First-principles data

formula & symmetry & system & method & remark & bulk resistivity at room temperature [μΩ-cm] & measured \\
\hline
Ti2NbAlC2 & P3m1 & - & r2SCAN & - & 35.1 & - \\
WPt2 & Cmcm & - & r2SCAN & - & 22.7 & - \\
Y2Cu3Zn & Cm & - & r2SCAN & - & 40.6 & - \\
zirconium niobium tungsten carbide (ZrNbW2C2) & Pm & - & r2SCAN & - & 31.4 & - \\
Y3TaN4 & Cmmm & on the lattice of Sc3TaN4 & r2SCAN & - & 11.1 & - \\
Pd3Ag & I4/mmm & - & PBEsol & - & 13.4 & - \\
Ta-W-Ti compound TaW4Ti & Cmm2 & - & r2SCAN & - & 26.2 & - \\
Mg-Hf-Ag-Zn compound MgHfAgZn & F-43m & - & PBEsol & - & 14.5 & - \\
hexagonal Sc3In & - & - & r2SCAN & doubtful & 108.8 & - \\
hafnium niobium carbide (HfNbC2) & R-3m & under biaxial strain of +1% in the (11-20) plane & PBEsol & - & 19.6 & - \\
Cd-Pd-Ni-In compound CdPdNiIn & F-43m & - & r2SCAN & - & 8.2 & - \\
La-Y-Cu compound LaYCu2 & Amm2 & - & r2SCAN & - & 69.3 & - \\
yttrium scandium copper silicide (Y3Sc3CuSi2) & P-62m & - & r2SCAN & doubtful & 287.2 & - \\
Rh-In compound Rh3In4 & Cmmm & - & PBEsol & - & 15.1 & - \\
Mg-Hf-In compound Mg2HfIn & P4/mmm & - & r2SCAN & - & 14.2 & - \\
Ti-Ta-W-Al compound Ti4TaW3Al2 & P4mm & - & PBEsol & - & 35.3 & - \\
zirconium sulfide (Zr2S) & P63/mmc & - & r2SCAN & - & 50.8 & - \\
Sr-Cu compound SrCu & Cmcm & - & r2SCAN & - & 14.1 & - \\
rock-salt NbC & Fm-3m & +1% biaxial strain in the (110) plane & r2SCAN & doubtful & 27.2 & unstrained NbC (Fm-3m): resistivity 19 μΩ cm \\
LaPtNiSi & R3m & - & PBEsol & - & 16.6 & - \\
Mg-Sc-Ag compound Mg2ScAg & P4mm & at the lattice parameters of Mg2ScCu & r2SCAN & - & 9.3 & - \\
Mo-Ni-Ga compound MoNiGa & Imma & - & r2SCAN & - & 32.5 & - \\
MgAu2Al & P63/mmc & - & PBEsol & - & 5.7 & - \\
niobium boride (Nb2B3) & Imm2 & - & r2SCAN & - & 40.8 & - \\